Q: What does rev-vdW-DF2 give for the transition state for diffusion of H into the ferromagnetic Co(0001) surface (the most weakly bound atom of an adsorbed layer of 14.7 H atoms/nm² (7 per cell), with the others left on the surface, between its most stable site on the surface and that up to 2.15 Å deep) (remark: the saddle leads to a state with another adatom moved)?
A: The vibrational frequency of H in the fixed host (lower of two modes across the path) is 1672 cm⁻¹ and the vibrational frequency of H in the fixed host (higher of two modes across the path) is 1730 cm⁻¹.

Task: estimate the transition-state theory on PBEsol result for a single Ag atom adsorbed at the B step edge (triangular microfacet) of Ru(0001) (remark: the same calculation in r2SCAN+rVV10 missed its lab check on barriers).
Answer: rate per path of hopping on the terrace (25 °C) 5.3e+10 s⁻¹

Q: What does r2SCAN on r2SCAN+rVV10 geometries give for a Cl atom (bonded to Zr, and to Hf of the surface; one of 2 alike) of intact adsorbed ZrCl4 on fluorinated monoclinic HfO2(001) with 7.6 × 10¹⁴ bridging F atoms/cm² (coverage 0.95 per nm²) (remark: one of several forms of this termination; the surface is metastable, as it has a lower form)?
A: The Bader charge of Cl (ground state) is -0.63 e, the Bader charge of Cl (with the core hole, counting its charge) is 0.06 e and the adsorbate's gain of Bader electrons with the core hole (which overstates the charge transfer) is 0.18.

Task: estimate the HSE06 + transition-state theory with r2SCAN prefactors result for interstitial hydrogen in amorphous gallium zinc oxide (Ga:Zn = 5:1) (174-atom sample no. 6) (remark: a learned potential made the glass; the activation energy is too high, to judge by measurements).
Answer: log10 of the defect's diffusivity in cm²/s (charge +1, at 100 °C) -24.4, log10 of the defect's diffusivity in cm²/s (charge +1, at 200 °C) -19.4 and log10 of the defect's diffusivity in cm²/s (charge +1, at 300 °C) -16.1

Task: estimate the r2SCAN result for an extra H atom in amorphous W36Si14N50 (in one cell, at the highest saddle of the easiest endless path, with nearby atoms W 1.68, N 1.89, N 2.15 Å away, without zero-point energy) (remark: not checked against measurements; a site's energy may be too low, if the glass itself settled; for H in metallic glasses such barriers are mostly above the measured ones; a learned potential made the glass).
Answer: activation energy of diffusion 1.98 eV

Q: What does HISS give for an In-on-P antisite in cubic InP (space group F-43m, No. 216) (net spin 1 μB at charge -1 and 0 μB at charge -2) (remark: such values missed their lab check)?
A: The emission width at 0 K (hole capture at charge -2) is 0.16 eV.

Task: estimate the PBEsol ΔSCF on r2SCAN+rVV10 geometries result for an O atom (in C9H9O3Ru; bonded to C; O-C 1.17 Å; one of 2 alike) of the adsorbed product of the step Ru(dmbd)(CO)3 → C9H9O3Ru* + H* (Ru(dmbd)(CO)3 dissociates at a C-H bond of one of the diene's methyls; dmbd = 2,3-dimethylbutadiene) on Pt(111) with a quarter monolayer of O adsorbed at fcc hollows in a (2×2) pattern (coverage 0.94 per nm²) (remark: not checked against measurements; the program warned about the relaxation's electronic state; the product may have lower forms).
Answer: core-level O 1s binding-energy shift (relative to O bonded to C in gaseous Ru(dmbd)(CO)3, after adding the adsorbate-free surface's work function) -2.25 eV

Task: estimate the PBEsol ΔSCF on r2SCAN geometries result for a Hf–N defect pair (Hf_Al–N_O) in α-Al2O3 (space group R-3c, No. 167) (charge 0, atom: Al with 1 N at 1.84 Å and 5 O at 1.87 to 2.01 Å, 1.8 Å from the defect) (remark: such values missed their lab check, which had only other elements).
Answer: core-level Al 2p binding-energy shift (relative to the perfect crystal) -0.58 eV